LAK on r2SCAN geometries predicts that an H atom (neighbours Ga at 1.66 Å (which has 3 O), Ga at 1.92 Å (4 O), Zn at 2.21 Å (4 O); nearest O at 2.39 and 2.45 Å) at an O vacancy holding one H (charge +1; as H on metal; the missing O was bonded to 2 Ga and 1 Zn; nearest metals Ga at 1.8 Å, Ga at 1.9 Å, Zn at 2.6 Å, Zn at 2.9 Å and Ga at 3.3 Å) in amorphous Ga-Zn oxide (Ga:Zn = 1:1) (remark: such values missed their lab check, which had only other elements; a learned potential made the glass) has a C_Q(²H) of 0.080 MHz and an EFG tensor asymmetry of 0.14.
HSE06 on r2SCAN+rVV10 geometries predicts that Al/Ta co-substituted Pca2₁ Hf0.5Zr0.5O2 (Al on 6.25% of cation sites, Ta on 6.25% of cation sites) (film orientation (001), biaxial strain 0%, one Hf14Zr14Al2Ta2O64 SQS, switching path: uniform, via tetragonal) (remark: the tetragonal structure is distorted) has a calculated energy band gap (at the transition state) of 5.49 eV.
ωB97M-V/C-PCM//B3LYP-D4 predicts that the reaction of F⁻ with the Si(SiH3)3–Br cluster model of halogen-etched Si that breaks the Si–Br bond in water (no further explicit solvent waters, etchant at 1 M, direct pathway, no adduct) (remark: this method missed its lab check; with so few waters the separated reactants lie too high, so the etchant seems too reactive) has a relative Gibbs energy of the pre-reactive complex (25 °C, separated reactants as zero) of 16.2 kJ mol⁻¹ and a free energy of the product complex with respect to the isolated reactants at 25 °C of -133.5 kJ mol⁻¹.
PBEsol ΔSCF on r2SCAN+rVV10 geometries predicts that a surface Ga atom (bonded to 4 O, and to O of the adsorbate; 1.1 Å below the adsorbate-free surface's top heavy atom) beside the adsorbed product of the step O-TiCl3* + H2O → O-TiCl2(OH)* + HCl (earlier: TiCl4 binds at O-H and loses Cl as HCl) on non-crystalline InGaZnO4 carrying 6.9 OH per nm² of surface (surface coverage 0.86 nm⁻²) (remark: its lab check passed, but had no case like this; one small patch, and a learned potential made the glass; the surface is metastable, as it has a lower form; its calibration, in a metal, may not carry over; the product may have lower forms) has a Ga 2p3/2 BE (vs. E_vac of the adsorbate-free surface, one-point calibration to experiment) of 1121.89 eV.
LDA predicts that zinc blende AlN with B on 8.33% of the cation sites and La on 8.33% of the cation sites (stress-free, one quasi-random Al40B4La4N48 cell) (remark: the same calculation in HSE06 missed its lab check) has a calculated energy band gap (counting any defect levels) of 2.46 eV.
HSE06 ΔSCF on r2SCAN geometries predicts that a complex of P-site C and P-site C in ZB indium(III) phosphide (charge +2, atom: C with 1 C at 1.26 Å and 3 In at 2.35 to 2.53 Å, part of the defect) (remark: such values missed their lab check; one k-point can split like atoms by about 0.3 eV) has a C 1s core-level binding energy shift relative to substitutional C on the P site in charge state -1 of 2.02 eV.
r2SCAN gives an O atom (bonded to 4 Zn; 3.15 Å from the defect) at interstitial H (charge -1; as H on metal; nearest metals Zn at 1.6 Å, Zn at 1.7 Å, Zn at 3.1 Å, Zn at 3.5 Å and Ga at 3.5 Å) in amorphous Ga-Zn oxide (Ga:Zn = 1:5) (remark: not checked against measurements; a learned potential made the glass; usually not the lowest form at this charge; includes a lasting rearrangement of the glass; without the cell's charged background, about 0.2 eV higher per unit of positive charge; with the core hole its sign may differ) an initial-state O 1s core-level shift (CLS) from the mean O binding energy in the defect-free film of 0.34 eV and an initial-state O 1s core-level binding energy shift relative to the same atom in the defect-free structure of -0.22 eV.
PBE0-D3(BJ) on r2SCAN+rVV10 geometries predicts that the reaction Si-Si + HCl → Si-Cl + H-Si of one molecule with one Si-Si bond in Si40O70 model of amorphous SiOₓ with x = 1.75 (representative site, bond length 2.38 Å, first shell of attacked Si: 3 O + 1 Si, first shell of leaving Si: 3 O + 1 Si at 107°, 108°, 118° to the bond) (remark: the same calculation in r2SCAN+rVV10 missed its lab check on reaction energies; the glass is a bond-switching model) has a ΔEr with respect to the isolated gas molecule and the empty glass host (exothermic if < 0) of 0.20 eV.
r2SCAN predicts that Ru at the fcc Cu Σ13 (320)[001] symmetric tilt boundary (1 solute atom per 0.69 nm²) (remark: only its sign was checked against measurements) has a Rice-Wang change in cleavage work per impurity atom (negative when embrittling), impurity left in place on cleavage of 0.88 eV and a change in ideal work of separation per area, solute remaining where cleavage leaves it of 0.20 J m⁻².
rev-vdW-DF2 predicts that the band of the antisymmetric C-H stretch of CH3 bonded to C (4 modes per cell) at the reacting site after the step Ru(dmbd)(CO)3 → Ru(dmbd)(CO)2* + CO* (dmbd = 2,3-dimethylbutadiene) on clean Al(111) (cell area 1.1 nm²) (remark: such values missed their lab check in r2SCAN+rVV10; the product may have lower forms) has a harmonic freq. (intensity-weighted avg.) of 2992 cm^-1.
LC-ωPBE-D3(BJ)/SMD//B3LYP-D4 predicts that the reaction CH3C(O)OOH + SiF(OH)(GeH3)2 → CH3COOH + SiF(OH)(GeH3)(OGeH3) in aqueous solution (1 mol dm⁻³ in pure water, undissociated forms, no explicit solvent) (remark: checked against only a few measurements) has a change in Gibbs energy on reaction at 25 °C of -473.2 kJ mol⁻¹.
r2SCAN predicts that a Ga atom (bonded to 5 O; 2.70 Å from the defect) at interstitial H (charge -1; as H on metal; nearest metals In at 1.8 Å, Ga at 1.9 Å, Ga at 2.7 Å, Ga at 3.2 Å and In at 3.2 Å) in non-crystalline In–Ga–Zn oxide with [In]:[Ga]:[Zn] = 2:1:1 (remark: such values missed their lab check; a learned potential made the glass; the structure isn't a minimum in HSE06; usually not the lowest form at this charge; includes a lasting rearrangement of the glass) has a ⁷¹Ga C_Q of 20.6 MHz and an EFG tensor asymmetry of 0.78.
transition-state theory with Eckart tunneling on PBE0-D3(BJ)//ωB97X-D3(BJ) predicts that the gas-phase silylation Cu(hfac)(cod) + SiH4 → Cu(SiH3)(cod) + Hhfac (Hhfac: hexafluoroacetylacetone (enol), cod: 1,5-cyclooctadiene, hfac: hexafluoroacetylacetonate) (remark: not checked against measurements) has a log10 of the high-pressure-limit rate constant (cm³ molecule⁻¹ s⁻¹) at 100 °C of -28.3, a log10 of the high-pressure-limit rate constant (cm³ molecule⁻¹ s⁻¹) at 200 °C of -25.1, a log10 of the high-pressure-limit rate constant (cm³ molecule⁻¹ s⁻¹) at 300 °C of -23.0 and a log10 of the high-pressure-limit rate constant (cm³ molecule⁻¹ s⁻¹) at 400 °C of -21.5.
r2SCAN gives a complex of O-site C and a Cu interstitial in alpha-quartz silicon dioxide (spin state with total moment 2 μB for defect charge +1 and 1 μB for defect charge 0) (remark: the spin is unsure; one vibration describes it poorly; such values missed their lab check) a Huang-Rhys parameter for charge state +1, from the relaxed geometry of charge state 0 of 48, an effective mode energy in charge state +1, one-dimensional +1/0 configuration coordinate of 16 meV, a Huang-Rhys parameter for charge state 0, from the relaxed geometry of charge state +1 of 82, an effective mode energy in charge state 0, one-dimensional +1/0 configuration coordinate of 13 meV, a FWHM at 0 K of the luminescence from electron capture by a centre of charge +1 of 0.53 eV and an emission FWHM at 0 K for hole capture in charge state 0 of 0.49 eV.
LAK on r2SCAN geometries gives an In atom (bonded to 6 O; 2.91 Å from the defect) at interstitial H (charge -1; as a hydroxyl; nearest metals Zn at 2.6 Å, In at 2.7 Å, Ga at 2.8 Å, In at 2.9 Å and In at 2.9 Å) in amorphous In-Ga-Zn oxide (In:Ga:Zn = 5:1:6) (remark: such values missed their lab check, which had only other elements; a learned potential made the glass; it may ionize in a larger cell; metals trap two of the electrons, and in HSE06 such forms are almost never as stable as charge +1) a ¹¹⁵In quadrupolar coupling constant C_Q of 194 MHz.
r2SCAN predicts that a Zn atom (bonded to 4 O; 3.57 Å from the defect) at an O vacancy (charge 0; the missing O was bonded to 2 In and 2 Zn; nearest metals Zn at 1.4 Å, In at 1.8 Å, Zn at 1.9 Å, In at 2.5 Å and In at 3.5 Å) in amorphous In-Ga-Zn oxide (In:Ga:Zn = 2:1:3) (remark: not checked against measurements; a learned potential made the glass; with the core hole its sign may differ) has an initial-state Zn 1s core-level shift (CLS) from the mean Zn binding energy in the defect-free film of -0.04 eV and an initial-state Zn 1s core-level binding energy shift relative to the same atom in the defect-free structure of 0.04 eV.